Calculations on IrRe (P-6m2, hexagonal) with r2SCAN yield a states at the Fermi level per eV per atom of its element (Re 5d) of 0.65 and a states at the Fermi level per eV per atom of its element (Ir 5d) of 0.52.
With r2SCAN, we obtain for Sr2Mn2Si2C (C2/m) an elastic constant (C11) of 153 GPa, an elastic constant (C12) of 20.1 GPa, an elastic constant (C13) of 29.7 GPa, an elastic constant (C22) of 136 GPa, an elastic constant (C23) of 36.2 GPa and an elastic constant (C33) of 121 GPa.
Calculations on Al2Ir2Sr (I4/mmm, tetragonal) with r2SCAN yield a volume of 19.0 Å³/atom.
With r2SCAN, we obtain for Cd2O8Pt3 (R-3m, rhombohedral) an electron mass (in the ab plane) of 1.2 m_e and an electron mass (along c) of 1.3 m_e.